β-copper pyrophosphate, on the lattice of Mn2P2O7 by DFT-r2SCAN -> electronic DOS in a window of about ±0.4 eV centered on the Fermi energy 0.179 states/eV per atom, spin polarization P close to the Fermi level -95.42 %, maximum local spin moment 0.726 μ_B
Hf2W2AlC3 in P-3m1, +3% biaxial strain in the (0001) plane by DFT-r2SCAN -> electronic DOS in a window of about ±0.4 eV centered on the Fermi energy 0.305 states/eV per atom, mean in-plane normal stress in the tension-positive convention 12.26 GPa
trigonal Ag5SnPbO6 in P312, no. 149 by DFT-r2SCAN -> electronic DOS in a window of about ±0.4 eV centered on the Fermi energy 0.116 states/eV per atom
hexagonal Hf4AlN3 in P63/mmc, no. 194, +0.5% biaxial strain in the (0001) plane by DFT-PBEsol -> electronic DOS in a window of about ±0.4 eV centered on the Fermi energy 0.223 states/eV per atom, energy relative to the unstrained structure 0.784 meV per atom, mean in-plane normal stress in the tension-positive convention 1.958 GPa
hexagonal Ta2Al3C4 in P63/mmc, no. 194, at 10 GPa by DFT-r2SCAN -> electronic DOS in a window of about ±0.4 eV centered on the Fermi energy 0.125 states/eV per atom
hexagonal Fe2SnSi in P-6m2, no. 187 by DFT-r2SCAN -> electronic DOS in a window of about ±0.4 eV centered on the Fermi energy 0.568 states/eV per atom, spin polarization P close to the Fermi level -18.24 %, maximum local spin moment 2.056 μ_B
orthorhombic TiIr3O8 in Cmmm, no. 65, -2% uniaxial strain along [001] by DFT-PBE (remark: doubtful: the average over energy may be far from the value at the Fermi level itself, and can even change the other way) -> electronic DOS in a window of about ±0.4 eV centered on the Fermi energy 0.410 states/eV per atom
monoclinic W2Mo2Se3Te5 in Pm, no. 6, +0.75% biaxial strain in the (001) plane by DFT (LDA) -> electronic DOS in a window of about ±0.4 eV centered on the Fermi energy 0.318 states/eV per atom
orthorhombic Ta2WMoS8 in Pmm2, no. 25 by PBE+D3(BJ) -> electronic DOS in a window of about ±0.4 eV centered on the Fermi energy 0.332 states/eV per atom
rhombohedral Mn3SnN in R-3m, no. 166, at 16 GPa by DFT-r2SCAN -> electronic DOS in a window of about ±0.4 eV centered on the Fermi energy 0.408 states/eV per atom, maximum local spin moment 2.756 μ_B [measured: Mn3SnN (T1 tetragonal (c/a > 1)) at ambient pressure: ordered moment = 3.5 μB (for Mn, Mn(III) site, approximate, preliminary data, neutron diffraction)]
trigonal PbSi5C4Ge2 in P3m1, no. 156 by DFT-PBEsol -> electronic DOS in a window of about ±0.4 eV centered on the Fermi energy 0.240 states/eV per atom
orthorhombic TiTaAl4 in Imma, no. 74, +3% uniaxial strain along [010], other dimensions held by DFT-PBEsol -> electronic DOS in a window of about ±0.4 eV centered on the Fermi energy 0.505 states/eV per atom, energy relative to the unstrained structure 8.899 meV per atom, uniaxial stress (tension positive) 5.932 GPa
tetragonal VO2 (vanadium dioxide) in P42nm, no. 102 by revPBE (remark: not the ground state) -> electronic DOS in a window of about ±0.4 eV centered on the Fermi energy 0.600 states/eV per atom, maximum local spin moment 0.841 μ_B
cubic Zr3VN4 in Pm-3m, no. 221, +0.5% biaxial strain in the (001) plane by DFT-PBE -> electronic DOS in a window of about ±0.4 eV centered on the Fermi energy 0.286 states/eV per atom, maximum local spin moment 1.685 μ_B, energy relative to the unstrained structure 0.988 meV per atom, mean in-plane normal stress in the tension-positive convention 2.847 GPa
hexagonal Li2TaNbP2Cl2 in P-6m2, no. 187 by PBE+D3(BJ) -> electronic DOS in a window of about ±0.4 eV centered on the Fermi energy 0.584 states/eV per atom
tetragonal RbNb4O5F in P4/mmm, no. 123 by DFT-PBEsol -> electronic DOS in a window of about ±0.4 eV centered on the Fermi energy 0.237 states/eV per atom